Calculated properties

When La8Cu2Ag [C2/m] (-2.4% biaxial strain in the (010) plane, other dimensions held) is calculated with MS-B86bl, the calculated band gap is 0.00 eV.

When rhombohedral SrPdBr6 [R-3m] is calculated with PET-MAD-S 1.6 (machine-learned potential), the formation energy is -1.18 eV/atom.

When monoclinic nickel diselenide (NiSe2) [C2/m] (under biaxial strain of +2.4% in the (001) plane) is calculated with DFT-PBEsol, the density of states within about 0.2 eV of the Fermi level is 0.547 states/eV per atom, the energy relative to the unstrained cell is 9.924 meV/atom and the mean in-plane stress, positive in tension is 3.743 GPa.

We ran rVV10 on Hf2SnV2Se10 [P-3m1] (remark: without LO-TO splitting) and found that its highest zone-center phonon frequency is 256 cm-1.

We ran PBEsol+DMFT on tetragonal Hf3Fe2Ni [P4/mmm] and found that its largest lasting moment of a d shell in the paramagnet is 0.279 μB, its largest instantaneous moment of a d shell is 1.680 μB and its mass enhancement of the quasiparticles is 1.301.

We ran vdW-DF3-opt2 on orthorhombic Ba2Ru2AsPF2 [Imma] and found that its volume is 20.0 Å³/atom.

When alpha-cristobalite germanium(IV) oxide (under biaxial strain of +0.8% in the (100) plane) is calculated with DFT-HSE06, the calculated band gap is 5.55 eV. Experiment gives unstrained GeO2 (rutile, P42/mnm) a band gap of 4.68 eV.

When orthorhombic Ir4AgCu [Amm2] is calculated with vdW-DF2, the density of states within about 0.2 eV of the Fermi level is 1.245 states/eV per atom.

We ran HSE03 on monoclinic TaWV2C4 [C2/m] and found that its calculated band gap is 0.00 eV.

We ran GFN1-xTB (tight binding) on rhombohedral InGa2Al3P6 [R3] (remark: without LO-TO splitting) and found that its highest zone-center phonon frequency is 374 cm-1.

We ran DFT (LDA) on tetragonal IrRhSn4 [P4/mmm] (remark: doubtful: it includes the strain energy of another functional's geometry) and found that its formation energy is -0.36 eV/atom.

We ran optB88-vdW on monoclinic Fe2Pd3Ni [C2/m] and found that its net magnetic moment is 1.25 μB/atom.

When trigonal Hf2Sn3S2Se8 [P3m1] (biaxially strained by +4.5% in the (0001) plane, cell otherwise fixed) is calculated with r²SCAN+D3(BJ) (remark: doubtful: two programs disagree under rev-vdW-DF2), the energy relative to the unstrained cell is 43.24 meV/atom.

When cubic IrRuZnGa [F-43m] (under biaxial strain of +1% in the (110) plane) is calculated with OFR2, the density of states within about 0.2 eV of the Fermi level is 0.949 states/eV per atom and the mean Fermi velocity is 4.275 10⁵ m/s.

When Mg2TaO3 [P-3m1] is calculated with DFT-r2SCAN, the bulk modulus is 213 GPa.

We ran rev-vdW-DF2 on monoclinic diarsenic tritelluride (As2Te3) [C2/m] (remark: doubtful: it relaxed to a cell whose proportions differ from the given one's by over 8%) and found that its shear modulus (Hill average) is 19.24 GPa, its Young's modulus (Hill average) is 48.73 GPa, its elastic constant C11 is 79.14 GPa, its elastic constant C12 is 23.29 GPa and its elastic constant C13 is 18.89 GPa.